Simulation summary

We ran hybrid DFT (HSE06) on La₅Ir₂O₁₂ (space group C2/m) and found that its max. abs. magnetic moment per Ir atom (within atomic spheres) is 0.68 μB and its max. abs. magnetic moment per O atom (within atomic spheres) is 0.12 μB.
We ran DFT (r2SCAN) on Fe₃Co₂Pt₄ (space group C2/m) and found that its site-projected magnetic moment of Co is 2.06 μB.
We ran DFT (r2SCAN) on Zr₅Ti₂In₅ (space group C2/m) and found that its Fermi-level DOS projected onto Zr 4d orbitals (per eV per Zr atom) is 0.63, its Fermi-level DOS projected onto Ti 3d orbitals (per eV per Ti atom) is 0.73, its Fermi-level DOS projected onto In 5s orbitals (per eV per In atom) is 0.014 and its Fermi-level DOS projected onto In 5p orbitals (per eV per In atom) is 0.17.
When BaScPd₂Ga₂ (space group P3̄m1) is calculated with DFT (r2SCAN), the spectral width of the hyperbolic regime is 0.07 eV and the average interband ε₂ between 800 and 2500 nm is 27.
When LaMgNiGa₂ (space group Imm2) is calculated with DFT (r2SCAN), the worst-axis resistivity scaling figure of merit ρ_0 × λ is 15.9 ×10⁻¹⁶ Ω m².
We ran r2SCAN+SOC on CoTe₂ (space group Pa3̄) and found that its total spin magnetisation (μ₀M_spin) is 0.17 T.
We ran DFT (r2SCAN) on Yb₂Fe₁₂P₇ (space group P6̄) and found that its nearest-neighbour Fe–P distance is 2.25 angstrom and its nearest-neighbour Yb–P distance is 2.77 angstrom.
We ran DFT (r2SCAN) on V₄WRu (space group P4/mmm) and found that its density of states at the Fermi level with spin-orbit coupling is 0.54 per eV per atom and its cohesive energy E_c including the spin-orbit interaction is 5.61 eV per atom.
When Nd₃Pd₆Sb₅ (space group Pmmn) is calculated with DFT (r2SCAN), the 5p orbital population per Sb atom (occupied states) is 3.5 and the centroid of the occupied Sb 5p PDOS (E_F = 0) is -3.44 eV.
We ran DFT (r2SCAN) on Mg₃CuGa₃ (space group C2/m) and found that its σ_abs/V for a small spherical nanoparticle in water at λ = 400–700 nm is 10 μm²/μm³ and its σ_abs/V for a small spherical nanoparticle in water at λ = 700–1350 nm is 4.3 μm²/μm³.
When Ba₂CaPd₄Sn₃ (space group P4̄m2) is calculated with DFT (r2SCAN), the L* is 73, the color coordinate a* is 11, the CIE 1976 b* coordinate is 8 and the C*_ab is 13.
When NaGdTeS (space group R3m) is calculated with r2SCAN+rVV10, the absolute value of the nuclear quadrupole coupling constant of gadolinium is 97.5 MHz, the highest Gd NQR frequency is 48.7 MHz, the tellurium electric field gradient (V_zz) is 3.89 ×10²¹ V/m², the η of the EFG at Te is 0.01, the sulfur electric field gradient (V_zz) is -0.93 ×10²¹ V/m² and the η of the EFG at S is 0.01.
We ran r2SCAN shifted to the HSE06 gap on Cs₂EuP₄O₁₂ (space group I4̄) and found that its absorption threshold for vertical transitions at α = 1 μm⁻¹ is 4.33 eV, its calculated absorption onset relative to the band gap is 1.16 eV, its absorption threshold for vertical transitions at α = 10 μm⁻¹ is 4.45 eV, its direct optical absorption coefficient α at λ = 589 nm is 0.00 per μm and its η_max of an ideal 0.5 μm thick solar cell (direct transitions only) is 0.1 %.
We ran DFT (r2SCAN) on Y₁₂ScC₇ (space group R3̄) and found that its G is 49.8 GPa, its elastic modulus is 122 GPa, its Poisson's ratio σ is 0.23, its crystal density is 4.58 g/cm3, its modulus of hydrostatic compression is 74.0 GPa and its Ranganathan–Ostoja-Starzewski anisotropy index is 0.07.
We ran DFT (r2SCAN) on SrCu₂Zn₄ (space group I4/mmm) and found that its strontium electric field gradient (V_zz) is -1.93 ×10²¹ V/m², its η of the EFG at Sr is 0.00, its absolute value of the nuclear quadrupole coupling constant of strontium is 14.3 MHz, its highest Sr NQR frequency is 2.38 MHz, its copper electric field gradient (V_zz) is -1.66 ×10²¹ V/m² and its η of the EFG at Cu is 0.00.
We ran DFT (r2SCAN) on Sc₆CoBi₂ (space group P6̄2m) and found that its ε_2^inter(3 eV) is 13 and its ε_2^inter(5 eV) is 9.3.